Computed values

With r2SCAN, we obtain for RbGeSbBr6 (P312) (uniaxial strain ∥ [0001]: -1%) a mean ε_trans of 0.229 %. With optB88-vdW, we obtain for Sr4SeSBr4 (C2/m) a volume per atom of 33.2 A^3/atom. With r²SCAN-L, we obtain for Zr3B4 (Immm) a formation enthalpy of -0.82 eV per atom. Calculations on GaB2NP2 (P3m1) with PET-OMAD-S (machine-learned potential) (remark: without LO-TO splitting) yield a maximum zone-center phonon frequency (no LO-TO splitting) of 892 cm⁻¹. With HISS, we obtain for ZnAgAu2 (P4/mmm) (under 6 GPa) a density of electronic states g(E) within roughly 0.2 eV on either side of the Fermi level of 0.225 states/eV per atom and an average electron speed at the Fermi level of 12.81 10⁵ m/s. With SevenNet-0 (machine-learned potential), we obtain for MgTeO4 (I-4) (on the lattice of MgSeO4) (remark: without LO-TO splitting) a maximum zone-center phonon frequency (no LO-TO splitting) of 798 cm⁻¹. Calculations on Bi3GaSe6 (R3m) (on the lattice of Bi3InSe6) with DD-r²SCANH+SOC (remark: doubtful: the k-points may have missed a band edge, or a crossing of bands) yield a computed min. direct gap of 0.426 eV. With GFN1-xTB (tight binding), we obtain for Sn4GeSi3 (R3m) (remark: without LO-TO splitting) a maximum zone-center phonon frequency (no LO-TO splitting) of 364 cm⁻¹. Calculations on TiVN (P4/nmm) with HSE06 yield a formation enthalpy of -1.33 eV per atom. Calculations on MgCd3S2Te2 (Pm) with PBEsol (remark: without LO-TO splitting) yield a maximum zone-center phonon frequency (no LO-TO splitting) of 338 cm⁻¹. Calculations on Ti2ZrN (Cmmm) with SevenNet-l3i5 (machine-learned potential) yield a formation enthalpy of -0.98 eV per atom. Calculations on SnPbAgLiS2Se2 (P1) with TPSS yield a hole conductivity effective mass (directional harmonic mean) of 0.704 m_e and an excess enthalpy over a mechanical mixture of C2 Li2PbSnS2Se2 and C2 Ag2PbSnS2Se2 of 9.913 meV atom⁻¹.